Formula  Functional  Static dielectric constant (at 0 K)
orthorhombic perovskite InNdO3  LDA  20.9